Simulation summary

With DFT-PBEsol, we obtain for ThAgLiTl2O4 in #8 (remark: without LO-TO splitting) an ω_max(Γ) of 668 1/cm.
With DFT (LDA), we obtain for Ag4CaP2 in #65 (10 GPa) an average DOS within approximately ±0.2 eV of the Fermi level of 0.245 states/eV per atom.
With SCAN0, we obtain for ZnMg4S3Se2 in #160 (-0.5% (0001) biaxial strain) a calculated min. direct gap of 4.286 eV.
With N12, we obtain for Cd2MgO3 in #71 (constrained to the MgZn2O3 lattice) a calculated min. direct gap of 2.095 eV.